DFT results

## PF2O(ads) → PFO(ads) + F(ads) on the Rh(111) surface
r2SCAN+rVV10//rev-vdW-DF2 results
remark: the same calculation in rev-vdW-DF2 missed its lab check; the slab's lower magnetic state isn't used
reaction barrier measured from the adsorbed reactant: 1.19 eV

## surface reaction CH3C(CH2)OH_ads → CH3C(CH)OH_ads + H_ads on CoSi2(110), Co/Si termination
optB88-vdW//rev-vdW-DF2 results
remark: the same calculation in rev-vdW-DF2 missed its lab check
reaction barrier measured from the adsorbed reactant: 1.06 eV
ETS − E(gas-phase reactant): -0.31 eV

## CH3CH2CH2(ads) → CH3CHCH2(ads) + H(ads) on the Ru(10-15) surface
optB88-vdW//rev-vdW-DF2 results
remark: the same calculation in rev-vdW-DF2 missed its lab check
reaction barrier measured from the adsorbed reactant: 0.08 eV

## transfer of N(CH3)2 from adsorbed Al(N(CH3)2)(Me-amd) onto the Al/Co-terminated CoAl(110) surface to leave adsorbed Al(Me-amd), Me-amd: N,N'-dimethylacetamidinate
r2SCAN+rVV10//rev-vdW-DF2 results
remark: the same calculation in rev-vdW-DF2 missed its lab check; the slab's lower magnetic state isn't used
reaction barrier measured from the adsorbed reactant: 0.58 eV

## cleavage of hydrogen from surface-bound Si2H6, with SiH3SiH2 and H both staying adsorbed, on NiSi2(111) terminated by silicon
RPBE//rev-vdW-DF2 results
remark: the reactant is unbound in this method, so this means little
reaction barrier measured from the adsorbed reactant: 0.67 eV

## dissociation of adsorbed CH3CCHC(CH3)O into CH3CCHCCH3* and O* on Al-terminated θ-CuAl2(001)
r2SCAN+rVV10//rev-vdW-DF2 results
remark: the same calculation in rev-vdW-DF2 missed its lab check
reaction barrier measured from the adsorbed reactant: 0.38 eV

## decomposition of adsorbed CH3NCH to adsorbed CH3N and adsorbed CH on N/Ti-terminated TiN(100)
optB88-vdW//rev-vdW-DF2 results
remark: the same calculation in rev-vdW-DF2 missed its lab check
reaction barrier measured from the adsorbed reactant: 1.68 eV

## reaction TaI* → Ta* + I* on N-terminated ε-TaN(10-11)
RPBE//rev-vdW-DF2 results
reaction barrier measured from the adsorbed reactant: 0.72 eV